DFT results

r2SCAN predicts that the gallium aluminum nitride GaAl₂N₃ (space group #8) has a mass density of 4.27 g/cm3, an energy relative to competing phases of 6 meV atom⁻¹ and an E_coh per atom of 5.36 eV/atom.
r2SCAN predicts that YBiO3 (space group R3c) has a mass density of 7.23 g/cm3, an energy relative to competing phases of 65 meV atom⁻¹ and an E_coh per atom of 5.52 eV/atom.
r2SCAN predicts that L12 MgAg₃ (space group #221) has a mass density of 8.28 g/cm3, an energy relative to competing phases of 6 meV atom⁻¹, an E_coh per atom of 2.70 eV/atom and a DOS at the Fermi level of 0.28 per eV per atom.
r2SCAN+rVV10 gives In₅SnSb₃Te (space group #1) a mass density of 5.60 g/cm3, an energy relative to competing phases of 10 meV atom⁻¹ and an E_coh per atom of 2.96 eV/atom.
r2SCAN+rVV10 gives the indium tin telluride InSnTe₂ (space group #166) a mass density of 6.62 g/cm3, an energy relative to competing phases of 40 meV atom⁻¹, an E_coh per atom of 3.10 eV/atom and a DOS at the Fermi level of 0.43 per eV per atom.
r2SCAN predicts that Y2AsBr2 (space group R-3m) has a mass density of 4.73 g/cm3, an energy relative to competing phases of -69 meV atom⁻¹, an E_coh per atom of 4.73 eV/atom and a DOS at the Fermi level of 0.26 per eV per atom.
r2SCAN+rVV10 predicts that the sodium rhodium antimonide NaRh₆Sb₄ (space group #187) has a mass density of 9.60 g/cm3, an energy relative to competing phases of -19 meV atom⁻¹, an E_coh per atom of 4.78 eV/atom and a DOS at the Fermi level of 0.51 per eV per atom.
r2SCAN predicts that the Sc-Mo compound ScMo₂ (space group #227) has a mass density of 7.24 g/cm3, an energy relative to competing phases of 20 meV atom⁻¹, an E_coh per atom of 5.06 eV/atom and a DOS at the Fermi level of 1.01 per eV per atom.
r2SCAN+U+rVV10 predicts that the indium vanadium oxide In₂V₂O₇ (space group #12) has a mass density of 5.06 g/cm3 and an energy relative to competing phases of 50 meV atom⁻¹.
r2SCAN+U gives orthorhombic Cr₂Mo₃O₁₂ a mass density of 3.55 g/cm3 and an energy relative to competing phases of -21 meV atom⁻¹.
r2SCAN predicts that the Nb-V-Co compound Nb₂VCo₃ (space group #194) has a mass density of 8.64 g/cm3, an energy relative to competing phases of 15 meV atom⁻¹, an E_coh per atom of 5.41 eV/atom and a DOS at the Fermi level of 0.94 per eV per atom.
r2SCAN+rVV10 predicts that the zirconium tin oxide ZrSnO₄ (space group #13) has a mass density of 6.26 g/cm3, an energy relative to competing phases of 43 meV atom⁻¹ and an E_coh per atom of 6.31 eV/atom.
r2SCAN+rVV10 gives ThSi2-type YSi2 (space group I41/amd) a mass density of 4.21 g/cm3, an energy relative to competing phases of 76 meV atom⁻¹, an E_coh per atom of 5.25 eV/atom and a DOS at the Fermi level of 0.41 per eV per atom. Experiment gives YSi2 (I41/amd) a density of 4.39 g/cm³ (tetragonal, theoretical density).
r2SCAN gives K₂ZnSi₂O₆ (space group #20) a mass density of 3.13 g/cm3, an energy relative to competing phases of -17 meV atom⁻¹ and an E_coh per atom of 5.26 eV/atom.
r2SCAN gives the Th-Cd compound ThCd₃ (space group #194) a mass density of 9.52 g/cm3, an energy relative to competing phases of 3 meV atom⁻¹, an E_coh per atom of 2.48 eV/atom and a DOS at the Fermi level of 0.46 per eV per atom.
r2SCAN gives Tl3TaO4 (space group Imm2) a mass density of 8.27 g/cm3 and an energy relative to competing phases of 43 meV atom⁻¹.
r2SCAN gives the Hf-Nb-Ga compound Hf₃Nb₂Ga₃ (space group #193) a mass density of 10.53 g/cm3, an energy relative to competing phases of -59 meV atom⁻¹, an E_coh per atom of 5.62 eV/atom and a DOS at the Fermi level of 0.36 per eV per atom.
r2SCAN gives the magnesium platinum silicide Mg₂PtSi (space group #194) a mass density of 6.70 g/cm3, an energy relative to competing phases of -12 meV atom⁻¹, an E_coh per atom of 4.11 eV/atom and a DOS at the Fermi level of 0.20 per eV per atom.
r2SCAN predicts that the Mg-W-Ir compound MgWIr₂ (space group #123) has a mass density of 16.43 g/cm3, an energy relative to competing phases of 5 meV atom⁻¹, an E_coh per atom of 6.36 eV/atom and a DOS at the Fermi level of 0.45 per eV per atom.
r2SCAN+rVV10 gives the Mo-Ru-Be compound MoRuBe (space group #62) a mass density of 9.36 g/cm3, an energy relative to competing phases of 84 meV atom⁻¹, an E_coh per atom of 5.68 eV/atom and a DOS at the Fermi level of 0.52 per eV per atom.
r2SCAN+rVV10 gives the lanthanum chromium selenide LaCrSe₃ (space group #62) a mass density of 6.33 g/cm3, an energy relative to competing phases of -26 meV atom⁻¹ and an E_coh per atom of 4.83 eV/atom.
r2SCAN predicts that the yttrium bismuth oxide YBi₃O₆ (space group #206) has a mass density of 8.17 g/cm3, an energy relative to competing phases of 101 meV atom⁻¹ and an E_coh per atom of 4.65 eV/atom.
r2SCAN predicts that ordered Mg₀.₅Zn₀.₅O (space group #156) has a mass density of 4.28 g/cm3, an energy relative to competing phases of 53 meV atom⁻¹ and an E_coh per atom of 4.47 eV/atom.
LDA gives Hf2CuGe4 (space group Cmcm) a mass density of 10.53 g/cm3, an energy relative to competing phases of -8 meV atom⁻¹ and a DOS at the Fermi level of 0.26 per eV per atom.
r2SCAN gives the potassium zinc phosphide KZnP (space group #194) a mass density of 3.11 g/cm3, an energy relative to competing phases of -106 meV atom⁻¹ and an E_coh per atom of 2.50 eV/atom.
r2SCAN+rVV10 gives the sodium tin oxide Na₂Sn₄O₉ (space group #165) a mass density of 6.03 g/cm3, an energy relative to competing phases of 68 meV atom⁻¹ and an E_coh per atom of 4.68 eV/atom.
r2SCAN gives A15 Mo₃Si (space group #223) a mass density of 8.97 g/cm3, an energy relative to competing phases of -60 meV atom⁻¹ and a DOS at the Fermi level of 0.44 per eV per atom. Experimentally, Mo3Si (Pm-3n) has a density of 8.968 g/cm³ (X-ray).
r2SCAN predicts that BaSc₂Si₃O₁₀ (space group #11) has a mass density of 3.93 g/cm3, an energy relative to competing phases of -6 meV atom⁻¹ and an E_coh per atom of 6.67 eV/atom.
r2SCAN predicts that Zr2NiGa3 (space group Cm) has a mass density of 7.52 g/cm3, an energy relative to competing phases of 20 meV atom⁻¹, an E_coh per atom of 4.74 eV/atom and a DOS at the Fermi level of 0.46 per eV per atom.
r2SCAN predicts that Na₂SiO₃ (space group #36) has a mass density of 2.65 g/cm3, an energy relative to competing phases of -46 meV atom⁻¹ and an E_coh per atom of 5.11 eV/atom. Experimentally, Na2SiO3 (Cmc21) has a density of 2.614 g/cm³.
r2SCAN predicts that the strontium lanthanum oxide Sr₂La₂O₅ (space group #64) has a mass density of 6.17 g/cm3, an energy relative to competing phases of 60 meV atom⁻¹ and an E_coh per atom of 6.16 eV/atom.
r2SCAN+U gives Ni4(PO4)3 (space group I-42d) a mass density of 4.45 g/cm3, an energy relative to competing phases of 42 meV atom⁻¹ and a DOS at the Fermi level of 0.36 per eV per atom.